Relaxed structures from a DFT study of the gas-phase insertion CuI + SiF2 → Cu(SiF2I)

They can include metastable forms and fragments. Learned potentials proposed many of the starting structures.

A free molecule (1 Cu, 2 F, 1 I and 1 Si atoms, singlet), relaxed in ωB97X-D3(BJ):
5
pbc="F F F"
Cu 0.071 -2.234 0.158
F 0.774 0.524 -1.399
Si -0.066 -0.023 -0.149
F -1.551 0.525 -0.391
I 0.772 1.208 1.781

The reactants' complex (1 Cu, 2 F, 1 I and 1 Si atoms, singlet), relaxed in ωB97X-D3(BJ):
5
pbc="F F F"
Cu 0.818 -0.384 0.829
I 2.4 -1.131 2.45
F -2.015 1.034 -0.399
Si -0.639 0.301 -0.654
F -0.564 0.18 -2.227
